formula  space group  system  method  remark  ¹³⁹La isotropic hyperfine coupling constant [MHz]  b(¹³⁹La) (A∥ = a$_{iso}$ + 2b) [MHz]
hexagonal La$_2$O$_3$  P$\bar{3}$m1  complex formed by a Sr-for-La substitution and a vacant O site, charge 0, spin 1/2, on the O site with 6 La at a mean 2.73 Å, about Cs symmetry, nucleus: La with 6 O at 2.30 to 2.76 Å, 3.93 Å from the atom with the most spin, mean of 2 alike  DD-PBE0 on HSE06 geometries  the isotropic part lacks core polarization  146  22.4
m-ZrO$_2$  -  complex formed by a La-for-Zr substitution and a La-for-Zr substitution, charge -1, spin 1/2, about C1 symmetry, nucleus: La with 7 O at 2.21 to 2.54 Å, part of the defect, 2.54 Å from the atom with the most spin  r2SCAN on HSE06 geometries  this charge is never the stable one; the isotropic part lacks core polarization  31.8  17.7
ordered Hf$_{0.5}$Zr$_{0.5}$O$_2$  Pc  complex formed by a La-for-Hf substitution and a vacant O site, polar orthorhombic phase, Hf and Zr in alternate (001) planes, charge +2, spin 1/2, on the O site with 2 Hf and 1 Zr at a mean 2.11 Å, about C1 symmetry, nucleus: La with 8 O at 2.28 to 3.24 Å, part of the defect, 4.7 Å from the atom with the most spin  HSE06  the defect's images may have set the spin's place; the isotropic part lacks core polarization  32.4  17.5
HfSiO4  I41/amd  La on Hf's site next to La on Hf's site, charge -1, spin 1/2, about C2h symmetry, nucleus: La with 8 O at 2.27 to 2.50 Å, part of the defect, 2.33 Å from the atom with the most spin, mean of 2 alike  DD-PBE0 on HSE06 geometries  the isotropic part lacks core polarization  -31.8  55.9